Crystal  Symmetry  System  Functional  Remark  Result
(001) orthorhombic Ba1 Ca2 Sn1 surface  Cmcm  18.0-Å-thick slab  rev-vdW-DF2  -  DOS within ~0.2 eV of EF 0.939 states/eV per atom
Pt6Cu5Sb  -  (001) film, about 12 Å thick (on the ordered crystal's own axes), with Ag for the outermost Cu  DFT (r2SCAN)  -  DOS within ~0.2 eV of EF 0.424 states/eV per atom
orthorhombic Co1 Fe5 Pt4  Pmmm  -  hybrid DFT (HSE06)  -  DOS within ~0.2 eV of EF 0.349 states/eV per atom; degree of spin polarisation around EF -46.87 %; maximum spin magnetic moment on a single atom 3.478 Bohr magnetons
rhombohedral S8 Sn1 Zr4  R-3m  neutral Sᵢ defect, 26-atom host supercell, chemical potentials taken from the elemental phases  hybrid DFT (HSE06)  doubtful: it includes the strain energy of another functional's geometry  E_form 1.08 eV
LaBiO2Te  I4mm  -  DFT (PBEsol)  -  hole effective mass (harmonic mean over directions) 0.538 m0; arithmetic mean of the Voigt and Reuss shear moduli 33.71 GPa; Young's modulus (Voigt–Reuss–Hill average) 87.73 GPa; elastic tensor component C11 151.7 GPa; elastic tensor component C12 52.06 GPa
(11-20) trigonal Au1 Ni1 Sb1 Sn1 surface  P3m1  6.2-Å-thick slab  DFT (r2SCAN)  -  surface energy σ 0.88 J/m2
(010) orthorhombic Cd2 I7 Tl3 surface  Pbam  22.1-Å-thick slab  DFT (PBEsol)  -  surface energy σ 0.10 J/m2
Sc2Ir3Zn  P-3m1  -  PET-OMat-S (machine-learned potential)  -  cell volume per atom 15.9 Å^3/atom
Ga4N2AsSb  P-4m2  -  DFT (r2SCAN)  -  lattice parameter a 3.620 Å; c 10.76 Å
tetragonal As1 Ge3 La2 Pd4  P4mm  neutral V_Ge defect (site 3 of 3), calculated in a cell of 30 atoms  BEEF-vdW  -  DOS within ~0.4 eV of EF 0.607 states/eV per atom
(11-20) trigonal Cd1 Cl6 Cs1 Sc1 surface  P312  13.3-Å-thick slab  DFT-LDA  -  electron affinity (EA) 4.21 eV
Ag2Al  P4/nmm  In substituting for Ag (next to 12 Ag), 1 in 16  hybrid DFT (HSE06)  doubtful  DOS within ~0.4 eV of EF 0.316 states/eV per atom